Calculated properties

formula, space group, functional, result
monoclinic La₂CoGeN, P2₁/m, DFT (r2SCAN), La 5d partial density of states at the Fermi level per eV per La atom 0.34; La 4f partial density of states at the Fermi level per eV per La atom 0.063; Co 3d partial density of states at the Fermi level per eV per Co atom 1.13; Ge 4s partial density of states at the Fermi level per eV per Ge atom 0.011; Ge 4p partial density of states at the Fermi level per eV per Ge atom 0.34; N 2p partial density of states at the Fermi level per eV per N atom 0.17
tetragonal VPt₉Al₂, P4/mmm, DFT (r2SCAN), V 3d partial density of states at the Fermi level per eV per V atom 0.80; Pt 5d partial density of states at the Fermi level per eV per Pt atom 0.67; Al 3p partial density of states at the Fermi level per eV per Al atom 0.098
Fe4Co2GeSi, P-4m2, DFT (r2SCAN), Fe 3d partial density of states at the Fermi level per eV per Fe atom 0.64; Co 3d partial density of states at the Fermi level per eV per Co atom 0.91; Ge 4s partial density of states at the Fermi level per eV per Ge atom 0.026; Ge 4p partial density of states at the Fermi level per eV per Ge atom 0.20; Si 3p partial density of states at the Fermi level per eV per Si atom 0.20
monoclinic BaPdSn, P2₁/c, DFT (r2SCAN), Ba 5d partial density of states at the Fermi level per eV per Ba atom 0.19; Pd 4d partial density of states at the Fermi level per eV per Pd atom 0.10; Sn 5s partial density of states at the Fermi level per eV per Sn atom 0.023; Sn 5p partial density of states at the Fermi level per eV per Sn atom 0.29
Sr2Rh2Ge, C2/c, DFT (r2SCAN), Sr 4d partial density of states at the Fermi level per eV per Sr atom 0.32; Rh 4d partial density of states at the Fermi level per eV per Rh atom 0.61; Ge 4s partial density of states at the Fermi level per eV per Ge atom 0.046; Ge 4p partial density of states at the Fermi level per eV per Ge atom 0.74
orthorhombic Sc₅Sn₂Bi₂, Cmce, DFT (r2SCAN), Sc 3d partial density of states at the Fermi level per eV per Sc atom 0.96; Sn 5s partial density of states at the Fermi level per eV per Sn atom 0.005; Sn 5p partial density of states at the Fermi level per eV per Sn atom 0.072; Bi 6s partial density of states at the Fermi level per eV per Bi atom 0.004; Bi 6p partial density of states at the Fermi level per eV per Bi atom 0.041
CaGa2Ge, Pnma, DFT (r2SCAN), Ca 3d partial density of states at the Fermi level per eV per Ca atom 0.20; Ga 4s partial density of states at the Fermi level per eV per Ga atom 0.030; Ga 4p partial density of states at the Fermi level per eV per Ga atom 0.18; Ge 4s partial density of states at the Fermi level per eV per Ge atom 0.064; Ge 4p partial density of states at the Fermi level per eV per Ge atom 0.15
monoclinic Sc₃Co₄Ga₂, C2/m, DFT (r2SCAN), Sc 3d partial density of states at the Fermi level per eV per Sc atom 0.65; Co 3d partial density of states at the Fermi level per eV per Co atom 0.64; Ga 4s partial density of states at the Fermi level per eV per Ga atom 0.018; Ga 4p partial density of states at the Fermi level per eV per Ga atom 0.34
Ti4Nb2In3, C2/m, DFT (r2SCAN), Ti 3d partial density of states at the Fermi level per eV per Ti atom 0.83; Nb 4d partial density of states at the Fermi level per eV per Nb atom 0.90; In 5s partial density of states at the Fermi level per eV per In atom 0.015; In 5p partial density of states at the Fermi level per eV per In atom 0.16
rock-salt CdSe, -, DFT (r2SCAN), Cd 4d partial density of states at the Fermi level per eV per Cd atom 0.004; Se 4p partial density of states at the Fermi level per eV per Se atom 0.069
monoclinic NiIn₃Sn, C2/m, DFT (r2SCAN), Ni 3d partial density of states at the Fermi level per eV per Ni atom 0.33; In 5s partial density of states at the Fermi level per eV per In atom 0.097; In 5p partial density of states at the Fermi level per eV per In atom 0.33; Sn 5s partial density of states at the Fermi level per eV per Sn atom 0.074; Sn 5p partial density of states at the Fermi level per eV per Sn atom 0.43
tetragonal BaSc₂Sb₂, I4/mmm, r²SCAN+rVV10, Ba 5d partial density of states at the Fermi level per eV per Ba atom 0.41; Sc 3d partial density of states at the Fermi level per eV per Sc atom 0.91; Sb 5s partial density of states at the Fermi level per eV per Sb atom 0.010; Sb 5p partial density of states at the Fermi level per eV per Sb atom 0.094
rhombohedral Pu₇SeBr₁₂, R3̄, r²SCAN+U, Pu 6d partial density of states at the Fermi level per eV per Pu atom 0.11; Pu 5f partial density of states at the Fermi level per eV per Pu atom 0.52; Se 4p partial density of states at the Fermi level per eV per Se atom 0.024; Br 4p partial density of states at the Fermi level per eV per Br atom 0.016
monoclinic Sr₆Pt₂N, P2₁/c, DFT (r2SCAN), Sr 4d partial density of states at the Fermi level per eV per Sr atom 0.41; Pt 5d partial density of states at the Fermi level per eV per Pt atom 0.078; N 2p partial density of states at the Fermi level per eV per N atom 0.31
Ta6Nb2Au, C2/m, DFT (r2SCAN), Ta 5d partial density of states at the Fermi level per eV per Ta atom 0.73; Nb 4d partial density of states at the Fermi level per eV per Nb atom 0.68; Au 5d partial density of states at the Fermi level per eV per Au atom 0.19
cubic VCoNiZn, F4̄3m, DFT (r2SCAN), V 3d partial density of states at the Fermi level per eV per V atom 0.64; Co 3d partial density of states at the Fermi level per eV per Co atom 0.13; Ni 3d partial density of states at the Fermi level per eV per Ni atom 0.16; Zn 3d partial density of states at the Fermi level per eV per Zn atom 0.007
Fe4Rh2GaSi, P-4m2, DFT (r2SCAN), Fe 3d partial density of states at the Fermi level per eV per Fe atom 0.67; Rh 4d partial density of states at the Fermi level per eV per Rh atom 0.58; Ga 4s partial density of states at the Fermi level per eV per Ga atom 0.022; Ga 4p partial density of states at the Fermi level per eV per Ga atom 0.24; Si 3p partial density of states at the Fermi level per eV per Si atom 0.25
monoclinic Mg₂RhSi₂, C2/m, DFT (r2SCAN), Rh 4d partial density of states at the Fermi level per eV per Rh atom 0.32; Si 3p partial density of states at the Fermi level per eV per Si atom 0.34
tetragonal Zr₂Cu₂In, P4₂/mnm, DFT (r2SCAN), Zr 4d partial density of states at the Fermi level per eV per Zr atom 0.74; Cu 3d partial density of states at the Fermi level per eV per Cu atom 0.095; In 5s partial density of states at the Fermi level per eV per In atom 0.013; In 5p partial density of states at the Fermi level per eV per In atom 0.13
monoclinic Mg₄PtBi, C2/c, DFT (r2SCAN), Pt 5d partial density of states at the Fermi level per eV per Pt atom 0.11; Bi 6s partial density of states at the Fermi level per eV per Bi atom 0.021; Bi 6p partial density of states at the Fermi level per eV per Bi atom 0.29
LaRh5P3, Cmcm, DFT (r2SCAN), La 5d partial density of states at the Fermi level per eV per La atom 0.38; La 4f partial density of states at the Fermi level per eV per La atom 0.090; Rh 4d partial density of states at the Fermi level per eV per Rh atom 0.52; P 3p partial density of states at the Fermi level per eV per P atom 0.21
Mn8Si2B3, Pmmn, DFT (r2SCAN), Mn 3d partial density of states at the Fermi level per eV per Mn atom 0.48; Si 3p partial density of states at the Fermi level per eV per Si atom 0.16; B 2p partial density of states at the Fermi level per eV per B atom 0.098
tetragonal InGa₅Sn₄, P4/mmm, DFT (r2SCAN), In 5s partial density of states at the Fermi level per eV per In atom 0.13; In 5p partial density of states at the Fermi level per eV per In atom 0.28; Ga 4s partial density of states at the Fermi level per eV per Ga atom 0.11; Ga 4p partial density of states at the Fermi level per eV per Ga atom 0.31; Sn 5s partial density of states at the Fermi level per eV per Sn atom 0.087; Sn 5p partial density of states at the Fermi level per eV per Sn atom 0.39
orthorhombic CaFe₄As₃, Pnma, DFT (r2SCAN), Ca 3d partial density of states at the Fermi level per eV per Ca atom 0.21; Fe 3d partial density of states at the Fermi level per eV per Fe atom 0.63; As 4s partial density of states at the Fermi level per eV per As atom 0.021; As 4p partial density of states at the Fermi level per eV per As atom 0.29
Nb5Ni, Cmmm, DFT (r2SCAN), Nb 4d partial density of states at the Fermi level per eV per Nb atom 0.70; Ni 3d partial density of states at the Fermi level per eV per Ni atom 0.72
cubic GdTl₃, Pm3̄m, DFT (r2SCAN), Gd 5d partial density of states at the Fermi level per eV per Gd atom 0.73; Gd 4f partial density of states at the Fermi level per eV per Gd atom 0.076; Tl 6s partial density of states at the Fermi level per eV per Tl atom 0.071; Tl 6p partial density of states at the Fermi level per eV per Tl atom 0.33
Ti6Mn5Ga, Immm, DFT (r2SCAN), Ti 3d partial density of states at the Fermi level per eV per Ti atom 0.79; Mn 3d partial density of states at the Fermi level per eV per Mn atom 0.86; Ga 4s partial density of states at the Fermi level per eV per Ga atom 0.051; Ga 4p partial density of states at the Fermi level per eV per Ga atom 0.29
tetragonal Pt₁₂ZnSn₃, P4/mmm, DFT (r2SCAN), Pt 5d partial density of states at the Fermi level per eV per Pt atom 0.59; Zn 3d partial density of states at the Fermi level per eV per Zn atom 0.004; Sn 5s partial density of states at the Fermi level per eV per Sn atom 0.017; Sn 5p partial density of states at the Fermi level per eV per Sn atom 0.028
monoclinic KTl₂NpCl₈, P2/m, r²SCAN+rVV10, Tl 6s partial density of states at the Fermi level per eV per Tl atom 0.18; Tl 6p partial density of states at the Fermi level per eV per Tl atom 0.013; Np 6d partial density of states at the Fermi level per eV per Np atom 0.016; Np 5f partial density of states at the Fermi level per eV per Np atom 0.073; Cl 3p partial density of states at the Fermi level per eV per Cl atom 0.068
NbRu2Cu, P4/mmm, DFT (r2SCAN), Nb 4d partial density of states at the Fermi level per eV per Nb atom 0.32; Ru 4d partial density of states at the Fermi level per eV per Ru atom 1.26; Cu 3d partial density of states at the Fermi level per eV per Cu atom 0.27
orthorhombic SrMg₂Ga₄, Immm, DFT (r2SCAN), Sr 4d partial density of states at the Fermi level per eV per Sr atom 0.34; Ga 4s partial density of states at the Fermi level per eV per Ga atom 0.029; Ga 4p partial density of states at the Fermi level per eV per Ga atom 0.49
DyCo3P2, Pmmn, DFT (r2SCAN), Dy 5d partial density of states at the Fermi level per eV per Dy atom 0.45; Co 3d partial density of states at the Fermi level per eV per Co atom 0.53; P 3p partial density of states at the Fermi level per eV per P atom 0.17